Compound, Space group, System, Theory, Computed widest gap near the Fermi level [eV], Computed gap between filled and empty levels [eV], Net spin moment of the cell [μB], Largest spin moment on one atom [μB]
trigonal MgCdZn₆O₈, "P3m1, no. 156", "neutral Zn monovacancy (site 1 of 2), 32-atom supercell", hybrid DFT (HSE06), 1.655, 0.304, 2, 0.551